Q: What does r2SCAN+rVV10 + harmonic transition-state theory on rescaled rev-vdW-DF2 geometries and vibrations give for outward H diffusion at the mixed Si/Ti-terminated (131) surface of C54-TiSi2 (axes a < b < c, 1.4 H atoms/nm², from its most stable site 2.15 to 4.3 Å deep to that up to 2.15 Å deep, no tunneling) (remark: not checked against measurements)?
A: The log₁₀ k (T = 200 °C, k in s⁻¹) is 9.7, the log₁₀ k (T = 300 °C, k in s⁻¹) is 10.3 and the log₁₀ k (T = 400 °C, k in s⁻¹) is 10.8.

Q: What does r2SCAN on r2SCAN+rVV10 geometries give for a C atom (in C4H9O; bonded to O and 3 C) of reacted tBuOH (split into C4H9O (on Zr) and H (on O)) on pristine monoclinic ZrO2(-111) (coverage 0.75 per nm²) (remark: other products may be lower)?
A: The ground-state partial charge on C from Bader analysis is 0.55 e, the Bader charge on C in the core-hole state, including the charge of the hole is -0.53 e and the Bader electrons gained by the adsorbate upon core-hole creation (overestimates the charge transfer) is 0.16.

Task: estimate the r2SCAN ΔSCF result for the As_{Ga}-O_{As} associate in AsGa (charge -1, atom: As with 3 As at 2.50 to 3.03 Å, 1 Ga at 2.67 Å and 1 O at 2.75 Å, part of the defect) (remark: such values missed their lab check; one k-point can split like atoms by about 0.3 eV).
Answer: As 3d BE shift vs. pristine crystal 0.13 eV, initial-state term of ΔEB(As 3d) (defective minus perfect crystal) 0.32 eV and final-state contribution to the As 3d core-level shift relative to the perfect crystal -0.19 eV

Task: estimate the HSE06 hybrid DFT result for N on O's site next to Zn on Al's site in alpha-Al2O3 [R-3c] (charge +1, spin 1/2, about C1 symmetry, nucleus: O with 4 Al at 1.85 to 2.01 Å, 2.59 Å from the atom with the most spin) (remark: this charge is never the stable one).
Answer: smallest-magnitude principal value of the ¹⁷O hyperfine tensor -7.79 MHz, oxygen-17 hyperfine interaction tensor eigenvalue with the middle absolute value -7.87 MHz, largest-magnitude principal value of the ¹⁷O hyperfine tensor -31.4 MHz and core-polarization contribution to the ¹⁷O isotropic hyperfine coupling constant 6.13 MHz